Computed values

We ran RPBE ΔSCF on r2SCAN+rVV10 geometries on a surface W atom (bonded to H and 10 W, and to 2 B of the adsorbate; 0.1 Å above the adsorbate-free surface's top heavy atom) beside reacted B2H6 (split into BH3 (on W), BH2 (on W) and H (on W)) on bare W(110) (coverage 0.88 per nm²) (remark: its lab check passed, but had no case like this; other products may be lower) and found that its Fermi-referenced W 4f7/2 XPS binding energy calibrated to a single measured peak is 31.37 eV and its binding energy offset of the tungsten 4f7/2 photoemission peak from the substrate's own peak is -0.02 eV.
We ran PBEsol ΔSCF on r2SCAN geometries on a W atom (bonded to 1 O at 2.34 Å and 10 W at 2.65 to 3.18 Å; in the electrode's outer plane) in a stack of amorphous SiO$_{2}$ capacitor with W(110) electrodes and 1.8 excess O atoms per nm² (remark: atoms' shifts narrowly missed their lab check; one small model of the interface; the stack has a lower, rebuilt form) and found that its XPS binding energy of W 4f7/2 with respect to the Fermi level, calibrated to a single experimental line is 31.05 eV, its W 4f core-level shift relative to the mean binding energy inside the electrode is -0.10 eV, its initial-state ΔBE(W 4f) vs. mean line in the electrode interior is 0.01 eV and its core-hole screening contribution to the W 4f binding energy shift from the average line position inside the electrode is -0.11 eV.
We ran LAK ΔSCF on r2SCAN geometries on a W atom (bonded to 1 O at 2.04 Å and 10 W at 2.63 to 3.36 Å; in the electrode's outer plane) in a stack of monoclinic HfO2(010) between W(110) electrodes (remark: atoms' shifts narrowly missed their lab check; one small model of the interface) and found that its XPS binding energy of W 4f7/2 with respect to the Fermi level, calibrated to a single experimental line is 31.30 eV and its W 4f core-level shift relative to the mean binding energy inside the electrode is 0.22 eV.
We ran r2SCAN ΔSCF on r2SCAN+rVV10 geometries on a W atom (in F4W; bonded to 4 F, and to Ru of the surface) of reacted WF6 (split into F4W (on Al and Ru) and 2 × F (on Al and Ru)) on bare RuAl(110) (coverage 1.00 per nm²) (remark: its lab check passed, but had no case like this; its calibration, in a metal, may not carry over; other products may be lower; less sure for a transition metal in a compound) and found that its Fermi-referenced W 4f7/2 XPS binding energy calibrated to a single measured peak is 33.63 eV.
We ran PBEsol ΔSCF on r2SCAN+rVV10 geometries on a W atom (in F4W; bonded to 4 F, and to Mo of the surface) of the adsorbed product of the step WF5* → WF4* + F* (earlier: WF6 dissociates at its bond to F) on clean Mo(110) surface (coverage 0.89 × 10¹⁴ cm⁻²) (remark: its lab check passed, but had no case like this; its calibration, in a metal, may not carry over; the product may have lower forms; less sure for a transition metal in a compound) and found that its Fermi-referenced W 4f7/2 XPS binding energy calibrated to a single measured peak is 32.83 eV.
When a W atom (in F4W; bonded to 4 F, and to Ir of the surface) of the adsorbed product of the step WF5* → WF4* + F* (earlier: WF6 dissociates at its bond to F) on bare Ir(111) (coverage 0.98 per nm²) is calculated with r2SCAN ΔSCF on r2SCAN+rVV10 geometries (remark: its lab check passed, but had no case like this; its calibration, in a metal, may not carry over; the product may have lower forms; less sure for a transition metal in a compound), the Fermi-referenced W 4f7/2 XPS binding energy calibrated to a single measured peak is 34.25 eV.
We ran PBEsol ΔSCF on r2SCAN+rVV10 geometries on a surface W atom (bonded to 2 N; 0.4 Å below the surface's top heavy atom; one of 8 alike) of bare tetragonal W2N(001), of the β-Mo2N type (remark: its lab check passed, but had no case like this; the surface is metastable, as it has a lower form; its calibration, in a metal, may not carry over) and found that its Fermi-referenced W 4f7/2 XPS binding energy calibrated to a single measured peak is 31.69 eV.
When a W atom (bonded to 6 F, and to O of the surface) of intact adsorbed WF6 on amorphous HfO$_{2}$ with 6.7 OH groups/nm² (coverage 0.84 × 10¹⁴ cm⁻²) is calculated with HSE06 ΔSCF on r2SCAN+rVV10 geometries (remark: its lab check passed, but had no case like this; one small patch, and a learned potential made the glass; partly dissociated, with a bond stretched by over 18%; its calibration, in a metal, may not carry over; a bond of the surface opens; less sure, as electrons probably drifted into a level that the hole pulls down; functionals disagree widely; less sure for a transition metal in a compound), the W 4f7/2 core-level binding energy (CLBE, from the surface's pre-adsorption vacuum level, aligned to one measured peak) is 42.38 eV.
When a W atom (in Cl3W; bonded to 3 Cl, and to 3 Ru of the surface) of reacted WCl5 (split into Cl3W (on Ru) and 2 × Cl (on Ru)) on clean Ru(0001) surface (coverage 0.99 × 10¹⁴ cm⁻²) is calculated with PBEsol ΔSCF on r2SCAN+rVV10 geometries (remark: its lab check passed, but had no case like this; its calibration, in a metal, may not carry over; other products may be lower; less sure for a transition metal in a compound), the Fermi-referenced W 4f7/2 XPS binding energy calibrated to a single measured peak is 32.00 eV.
When a W atom (bonded to 14 W at 2.70 to 3.25 Å; 3.1 Å into the electrode from the electrode's outer plane that the polarization points away from) in a stack of Hf$_{0.5}$Zr$_{0.5}$O$_{2}$ (orthorhombic) between two W(001) contacts is calculated with LAK ΔSCF on r2SCAN geometries (remark: atoms' shifts narrowly missed their lab check; one small model of the interface), the XPS binding energy of W 4f7/2 with respect to the Fermi level, calibrated to a single experimental line is 31.02 eV and the W 4f core-level shift relative to the mean binding energy inside the electrode is 0.01 eV.
We ran HSE06 ΔSCF on r2SCAN+rVV10 geometries on a W atom (bonded to 6 F, and to O of the surface) of intact adsorbed WF6 on amorphous InGaZnO$_{4}$ with 6.9 OH groups/nm² (coverage 0.86 × 10¹⁴ cm⁻²) (remark: its lab check passed, but had no case like this; one small patch, and a learned potential made the glass; the surface is metastable, as it has a lower form; its calibration, in a metal, may not carry over; a bond of the surface opens; less sure, as electrons probably drifted into a level that the hole pulls down; functionals disagree widely; less sure for a transition metal in a compound) and found that its W 4f7/2 core-level binding energy (CLBE, from the surface's pre-adsorption vacuum level, aligned to one measured peak) is 42.55 eV.
We ran PBEsol ΔSCF on r2SCAN+rVV10 geometries on a W atom (in Cl3HOW; bonded to O and 3 Cl, and to 2 O of the surface) of the adsorbed product of the step O-WCl4* + H2O → O-WCl3(OH)* + HCl (earlier: WCl5 binds at O-H and loses Cl as HCl) on α-cristobalite SiO$_{2}$(101) slab with single (Q3) silanols at a coverage of 4.9 nm⁻² (coverage 0.61 × 10¹⁴ cm⁻²) (remark: its lab check passed, but had no case like this; its calibration, in a metal, may not carry over; the product may have lower forms; about the mean of a spin-split line; functionals disagree widely; less sure for a transition metal in a compound) and found that its W 4f7/2 core-level binding energy (CLBE, from the surface's pre-adsorption vacuum level, aligned to one measured peak) is 40.68 eV.